Calculated properties

PBEsol predicts that Ni5Au7AgSb3 [Amm2] has a density of 13.80 g/cm³, a mean distance to the nearest neighbour of 2.653 Å, a lattice constant a of 9.136 Å, a lattice constant b of 5.588 Å, a lattice constant c of 10.11 Å and a mean distance from the Sb site to its 12 nearest neighbours of 2.890 Å.
PBE predicts that tetragonal hafnium(II) hydride has a density of 11.43 g/cm³, a mean distance to the nearest neighbour of 2.051 Å, a lattice constant a of 3.493 Å, a lattice constant c of 4.299 Å and a mean distance from the Hf site to its 8 nearest neighbours of 2.051 Å. When it is measured, the density is 11.4 g/cm³ and a = 4.882 Å (tetragonal, 298 K, face-centred tetragonal cell).